DFT results

We ran r²SCAN on rhombohedral Al₂YbBa₂O₆ [R-3m] and found that its formation energy per atom is -3.2 eV atom⁻¹.
When cubic AuRb₂H [Fm-3m] is calculated with r²SCAN, the formation energy per atom is -0.2 eV atom⁻¹.
We ran r²SCAN on YTaB4 [Pbam] and found that its formation energy per atom is -0.7 eV atom⁻¹.
We ran r²SCAN on SrCa2Co3N3 [Pmmm] and found that its formation energy per atom is -0.7 eV atom⁻¹.
When trigonal PdZnO₃ [P-31c] is calculated with r2SCAN+rVV10, the formation energy per atom is -1.0 eV atom⁻¹.
When monoclinic Ta₃Rh₅Sm₅Na₃O₂₄ [P2₁/m] is calculated with r²SCAN, the formation energy per atom is -2.6 eV atom⁻¹.
When tetragonal trifluorosulfonium tetrafluoroborate [I-42m] is calculated with HSE06+D3, the formation energy per atom is -2.3 eV atom⁻¹. In the lab, (SF3)(BF4) (phase not stated) shows a formation enthalpy of -2025 kJ/mol (298 K).
We ran r²SCAN on tetragonal silicon ditelluride [I4₁/acd] and found that its formation energy per atom is -0.1 eV atom⁻¹.
When hexagonal NbMgN₂ [P6₃/mmc] is calculated with r²SCAN, the formation energy per atom is -1.3 eV atom⁻¹.
When Zn3Si4H4Br6 [P-3m1] is calculated with r2SCAN+rVV10, the formation energy per atom is -0.5 eV atom⁻¹.
When rhombohedral MnLiF₃ [R3c] is calculated with r2SCAN+U, the formation energy per atom is -3.0 eV atom⁻¹.
When NaAl3(N3)N3 [Pmn21] is calculated with r2SCAN+rVV10, the formation energy per atom is -0.9 eV atom⁻¹.
When orthorhombic TaAlNa₂O₅ [Pnma] is calculated with r²SCAN, the formation energy per atom is -2.8 eV atom⁻¹.
When tetragonal SiSe₂O₆ [P4₂/m] is calculated with HSE06+D3, the formation energy per atom is -1.3 eV atom⁻¹.
We ran r2SCAN+U on tetragonal MnCoMgF₆ [P4₂nm] and found that its formation energy per atom is -3.0 eV atom⁻¹.
We ran r²SCAN on trigonal Nb₆KS₈ [P-3] and found that its formation energy per atom is -1.4 eV atom⁻¹.
When monoclinic WTaNaSi₄O₁₄ [Pc] is calculated with r²SCAN, the formation energy per atom is -2.8 eV atom⁻¹.
We ran r²SCAN on orthorhombic IrLa₃ [Pnma] and found that its formation energy per atom is -0.5 eV atom⁻¹.
When Na3SrTa4O12 [Im-3] is calculated with r²SCAN, the formation energy per atom is -3.0 eV atom⁻¹.
We ran r²SCAN on hexagonal scandium monosulphide [P-6m2] and found that its formation energy per atom is -2.1 eV atom⁻¹. Experiment gives ScS (NaCl type, Fm-3m) a formation enthalpy of -413 kJ/mol (298 K).
When cubic Ca₃GeCl₃ [Pm-3m] is calculated with GGA-PBEsol, the formation energy per atom is -1.7 eV atom⁻¹.
We ran r²SCAN on Zn5Ga6O14 [P-1] and found that its formation energy per atom is -1.9 eV atom⁻¹.
When hexagonal Co₃HfB₂ [P6/mmm] is calculated with r²SCAN, the formation energy per atom is -0.5 eV atom⁻¹.
We ran rev-vdW-DF2 on LiMgBN2 [I-4m2] and found that its formation energy per atom is -1.0 eV atom⁻¹.
When tetragonal In₂NbTi₂Ca [P4/mmm] is calculated with GGA-PBEsol, the formation energy per atom is -0.3 eV atom⁻¹.
We ran r²SCAN on tetragonal Co₅Ge₂B [I4/mcm] and found that its formation energy per atom is 0.0 eV atom⁻¹.
We ran r2SCAN+rVV10 on orthorhombic Al₃In₂LiS₈ [Imm2] and found that its formation energy per atom is -1.1 eV atom⁻¹.
We ran HSE06+D3 on cubic TcP [F-43m] and found that its formation energy per atom is -0.4 eV atom⁻¹.
When rhombohedral HfAg₂O₃ [R3c] is calculated with r²SCAN, the formation energy per atom is -2.0 eV atom⁻¹.
We ran r2SCAN+rVV10 on rhombohedral ScAgSe₂ [R-3m] and found that its formation energy per atom is -1.2 eV atom⁻¹.
We ran r²SCAN on hexagonal MgNaP [P6₃mc] and found that its formation energy per atom is -0.7 eV atom⁻¹.
We ran r2SCAN+rVV10 on CeB [Cmcm] and found that its formation energy per atom is -0.3 eV atom⁻¹.